gas-phase abstraction from SiH(CH3)3 by atomic chlorine to form Si(CH3)3 and HCl
functional: PBE0-D3(BJ)//ωB97X-D3(BJ)
remark: the same calculation in ωB97M-V missed its lab check on activation energies; the saddle lies below the separated products
Δ‡H at 298 K (doublet PES, referenced to separated reactants): -84.0 kJ mol⁻¹